Calculated properties

[r2SCAN+rVV10] a shorted capacitor of tetragonal (P4mm) BaTiO3 (001) between RuO2-ended SrRuO3(001) electrodes, 25 cation planes thick, ending in BaO, cubic perovskite SrRuO3 strained to fit the film, abrupt single-domain model, at the interface that the polarization points away from (remark: not checked against measurements): density of atomic contacts across the interface between film-side Ba and electrode-side Ru = 25.4 per nm², shortest Ba(film)–Ru(electrode) distance = 3.45 Å, average Ba(film)–Ru(electrode) bond length = 3.45 Å, density of atomic contacts across the interface between film-side Ba and electrode-side Sr = 6.4 per nm², shortest Ba(film)–Sr(electrode) distance = 3.97 Å, average Ba(film)–Sr(electrode) bond length = 3.97 Å